model SiOCH: methylated a-SiO2, 2.8 Si-CH3 nm⁻², 1.4 OH nm⁻², reaction O-H* + Ru(tmm)(CO)3 → O-Ru(CO)3(tmm·H)* (Ru(tmm)(CO)3 = tricarbonyl(trimethylenemethane)ruthenium) at a full inhibitor layer of butyl(dimethylamino)dimethylsilane (bound by SiMe2(nBu)(NMe2) + H* → SiC6H15* + C2H7N; 0.7 per nm²), 1.45 nm² cell, gas at 10 Pa | transition-state theory on optB88-vdW//r²SCAN+rVV10 (remark: not checked against measurements; a higher saddle may lie on the way; an unconfirmed saddle; one patch of a glass that a learned potential made; the slab may have a lower form; with estimated vibrations) | Arrhenius activation energy of the reaction from the adsorbed state at 250 °C: 1.51 eV | decadic logarithm of the rate coefficient in s⁻¹ for reaction out of the adsorbed state at 250 °C: -1.4 | log10(k_−1/s⁻¹) for the reverse step at 250 °C: 5.5 | log10 of the forward rate per site in s⁻¹ at 250 °C, ignoring the reverse reaction: -7.9
pristine Cu(111), reaction [C2F3O2]* + HfCl4 → Cl* + [C2F3O2]HfCl3* at a full inhibitor layer of CF3COOH (bound by CF3COOH → C2O2F3* + ½ H2; 6.1 per nm²), 1.48 nm² cell, gas at 10 Pa | transition-state theory on r²SCAN+rVV10 (remark: not checked against measurements; from a constrained structure, not a true saddle; the top may be a constrained point on the way into the layer; with estimated vibrations) | Arrhenius activation energy of the reaction from the adsorbed state at 250 °C: 1.55 eV | lg(A/s⁻¹) for the forward reaction of the adsorbed reactant, T = 250 °C: 13.1 | decadic logarithm of the rate coefficient in s⁻¹ for reaction out of the adsorbed state at 250 °C: -1.9 | log10 of the reaction probability at 250 °C: -15.7
pristine W(110), reaction HfCl4 → HfCl3* + Cl* at a full inhibitor layer of 1,2,4-triazole (bound by triazole → C2H3N3*; 2.7 per nm²), 1.48 nm² cell, gas at 10 Pa | transition-state theory on r²SCAN+rVV10 (remark: not checked against measurements; with estimated vibrations) | Arrhenius activation energy of the reaction from the adsorbed state at 250 °C: 0.08 eV | lg(A/s⁻¹) for the forward reaction of the adsorbed reactant, T = 250 °C: 13.1 | decadic logarithm of the rate coefficient in s⁻¹ for reaction out of the adsorbed state at 250 °C: 12.3 | log10(k_−1/s⁻¹) for the reverse step at 250 °C: 8.0 | log10 of the forward rate per site in s⁻¹ at 250 °C, ignoring the reverse reaction: 4.1
a-Si3N4 surface bearing 4.3 NH2 groups and 4.3 NH groups per nm², reaction triazole → C2H2N3* + H* (by N-H scission, opening one of the surface's Si-N bonds; triazole = 1,2,4-triazole), 1.16 nm² cell, gas at 10 Pa | transition-state theory on ωB97M-V//r²SCAN+rVV10 (remark: r2SCAN+rVV10 missed its lab check on sticking probabilities; a lower path may exist; an unconfirmed saddle; its edge-sharing tetrahedra may be unusually reactive; one patch of a glass that a learned potential made; the slab has a lower form; with estimated vibrations) | Arrhenius activation energy of the reaction from the adsorbed state at 250 °C: 0.93 eV | decadic logarithm of the rate coefficient in s⁻¹ for reaction out of the adsorbed state at 250 °C: 3.4 | log10(k_−1/s⁻¹) for the reverse step at 250 °C: 5.4 | log10 of the forward rate per site in s⁻¹ at 250 °C, ignoring the reverse reaction: 0.4
pristine Ru(0001), reaction HfCp(NMe2)3 → C11H22HfN3* + H* (by C-H scission; HfCp(NMe2)3 = (cyclopentadienyl)tris(dimethylamido)hafnium) at a full inhibitor layer of benzaldehyde (bound by benzaldehyde → C7H5O* + ½ H2; 2.5 per nm²), 1.57 nm² cell, gas at 10 Pa | transition-state theory on rev-vdW-DF2//r²SCAN+rVV10 (remark: not checked against measurements; with estimated vibrations) | Arrhenius activation energy of the reaction from the adsorbed state at 250 °C: 1.05 eV | decadic logarithm of the rate coefficient in s⁻¹ for reaction out of the adsorbed state at 250 °C: -1.7 | log10 of the reaction probability at 250 °C: -13.7
amorphous Al2O3 film surface with an areal OH density of 7.2/nm², reaction [C4H12NSi]* + Mo(C6H6)2 → [C4H12NSi]Mo(C6H6)* + C6H6 at a full inhibitor layer of bis(dimethylamino)dimethylsilane (bound by SiMe2(NMe2)2 + H* → SiC4H12N* + C2H7N; 1.8 per nm²), 1.11 nm² cell, gas at 10 Pa | transition-state theory on HSE06-D3(BJ)//r²SCAN+rVV10 (remark: not checked against measurements; from a constrained structure, not a true saddle; one patch of a glass that a learned potential made; the slab has a lower form; the true top may be higher; with estimated vibrations) | Arrhenius activation energy of the reaction from the adsorbed state at 250 °C: 2.58 eV | decadic logarithm of the rate coefficient in s⁻¹ for reaction out of the adsorbed state at 250 °C: -11.3
TiN (100), bare, reaction Ru(tmm)(CO)3 → Ru(tmm)(CO)2* + CO* (Ru(tmm)(CO)3 = tricarbonyl(trimethylenemethane)ruthenium) at a full inhibitor layer of hexafluoroacetylacetone (enol) (bound by Hhfac → C5HO2F6* + ½ H2; 2.8 per nm²), 1.78 nm² cell, gas at 10 Pa | transition-state theory on r²SCAN+rVV10 (remark: not checked against measurements; from a constrained structure, not a true saddle; its electronic state is in doubt; with estimated vibrations) | Arrhenius activation energy of the reaction from the adsorbed state at 250 °C: 3.60 eV | lg(A/s⁻¹) for the forward reaction of the adsorbed reactant, T = 250 °C: 11.3 | decadic logarithm of the rate coefficient in s⁻¹ for reaction out of the adsorbed state at 250 °C: -23.4 | log10 of the reaction probability at 250 °C: -37.6
amorphous HfO2 film surface with an areal OH density of 6.7/nm², reaction [C4H10O3P]H* + HfCl4 → [C4H10O3P]HfCl3* + HCl at a full inhibitor layer of butylphosphonic acid (bound by BuPO3H2 + OH* → PC4H10O3* + H2O; 3.3 per nm²), 1.19 nm² cell, gas at 10 Pa | transition-state theory on rev-vdW-DF2//r²SCAN+rVV10 (remark: not checked against measurements; an unconfirmed saddle; one patch of a glass that a learned potential made; with estimated vibrations) | Arrhenius activation energy of the reaction from the adsorbed state at 250 °C: 0.47 eV | decadic logarithm of the rate coefficient in s⁻¹ for reaction out of the adsorbed state at 250 °C: 8.6 | log10(k_−1/s⁻¹) for the reverse step at 250 °C: 11.9 | log10 of the reaction probability at 250 °C: -0.5